Simulation summary

DFT-r2SCAN predicts that Zr3Mn [P4/mmm] has a CIELAB lightness of 79, an a* of 4, a CIELAB b* of 1 and a chroma (C*_ab) of 4.

DFT-r2SCAN predicts that Pd7CuAs2 [I4/mmm] has a CIELAB lightness of 78, an a* of 3, a CIELAB b* of -1 and a chroma (C*_ab) of 3.

DFT-r2SCAN predicts that Pt2PdIn [P4/mmm] has a CIELAB lightness of 83, an a* of 1, a CIELAB b* of 2 and a chroma (C*_ab) of 2.

DFT-r2SCAN predicts that Ru2ZrGa [P4/mmm] has a CIELAB lightness of 76, an a* of 0.00, a CIELAB b* of -2 and a chroma (C*_ab) of 3.